compound	space group	method	result
inverse Heusler Fe2CoGa	-	DFT-r2SCAN	real dielectric function ε1(633 nm) -3.0; imaginary part of the relative permittivity at 633 nm 23
orthorhombic SrAg2Ta2O7	#71	DFT-r2SCAN	electron effective mass me* along the c direction 0.41 m_0; me*[010] 0.71 m_0; a-axis electron effective mass 0.78 m_0
tetragonal HfZrNi2Cu2In2	#115	DFT-r2SCAN	σ_abs/V for a small spherical nanoparticle in water at λ = 400–700 nm 13 μm²/μm³; σ_abs/V for a small spherical nanoparticle in water at λ = 700–1350 nm 5.6 μm²/μm³
tetragonal MgTi2MnIr2Ga2	#115	DFT-r2SCAN	net magnetization 0.00 μB per atom
rhombohedral Sc4NiPt2Ag	#166	DFT-r2SCAN	N_3d(EF) of Sc in states/(eV·Sc atom) 0.56; N_3d(EF) of Ni in states/(eV·Ni atom) 0.64; N_5d(EF) of Pt in states/(eV·Pt atom) 0.19; N_4d(EF) of Ag in states/(eV·Ag atom) 0.052
rhombohedral Ca3La4O9	#146	r²SCAN+SOC	valence-band spin splitting Δv 10 meV; VB spin-splitting coefficient α 0.10 eV Å; conduction-electron spin splitting 0.00 meV
Sr2CuGa7	P-4m2	DFT-r2SCAN	σ_abs/V for a small spherical nanoparticle in water at λ = 400–700 nm 12 μm²/μm³; σ_abs/V for a small spherical nanoparticle in water at λ = 700–1350 nm 6.2 μm²/μm³
triclinic C7H9CoNO7	#2	r²SCAN+U+rVV10 shifted to the HSE06 gap	RI at 589 nm (36° from the c axis) 1.62; real part of the refractive index at 589 nm with the electric field 24° off the b axis 1.82; principal refractive index at 589 nm (38° from a) 1.87
trigonal VMnFe	#156	DFT-r2SCAN	interband imaginary permittivity ε″ at 3 eV 22; interband imaginary permittivity ε″ at 5 eV 9.1
tetragonal Au2Zn2Sn	#127	DFT-r2SCAN	EFG tensor eigenvalue Vzz for Zn 2.54 ×10²¹ V/m²; quadrupole asymmetry parameter for zinc 0.85; magnitude of e²qQ/h at the Zn site 7.50 MHz; highest nuclear quadrupole resonance frequency of zinc 2.03 MHz; EFG tensor eigenvalue Vzz for Sn -15.2 ×10²¹ V/m²; quadrupole asymmetry parameter for tin 0.00
CaCrF6	R-3	r²SCAN+U	on-site magnetic moment m_Cr 1.64 μB
orthorhombic Ca2PdSn	#38	DFT-r2SCAN	stiffness coefficient c44 21.3 GPa; stiffness coefficient c55 14.6 GPa; stiffness coefficient c66 18.7 GPa
RhPdAl2	P4/mmm	DFT-r2SCAN	E_form -1.01 eV/atom
hexagonal V4C2SbAs	#187	DFT-r2SCAN	maximum local spin magnetic moment μ_spin within a sphere 0.66 μB
monoclinic Nb4Pd	#12	DFT-r2SCAN	σ_abs/V for a small spherical nanoparticle in water at λ = 400–700 nm 11 μm²/μm³; σ_abs/V for a small spherical nanoparticle in water at λ = 700–1350 nm 2.8 μm²/μm³
tetragonal Ca2Au4Ga3Al	#115	DFT-r2SCAN	magnitude of e²qQ/h at the Al site 3.64 MHz; highest nuclear quadrupole resonance frequency of aluminum 1.09 MHz